Simulation summary

Crystal & Space group & System & Functional & Result \\
\hline
ZnCd$_{2}$S$_{2}$Te & P3m1 & (11$\bar{2}$0) surface, 6.2 Å thin film & HSE03+SOC & ionization energy 5.82 eV \\
Cu$_{3}$Pd$_{4}$Pt & Pmma & neutral Pd antisite on the Pt site, 32 atoms per supercell & r²SCAN & density of states within about 0.4 eV of the Fermi level 0.869 states/eV per atom \\